Simulation summary

PBEsol on HSE06 geometries gives a fluorine–arsenic defect pair (F_i–As_N) in GaN (charge 0, spin 1/2, about Cs symmetry, nucleus: Ga with 4 N at 1.93 to 1.95 Å, 4.5 Å from the atom with the most spin, mean of 2 alike) (remark: this charge is never the stable one; rough, as it's sensitive to the k-mesh; the isotropic part lacks core polarization) a Fermi contact term for ⁶⁹Ga of -4.80 MHz and a ⁶⁹Ga anisotropic hyperfine parameter b (A∥ = a + 2b) of 2.30 MHz.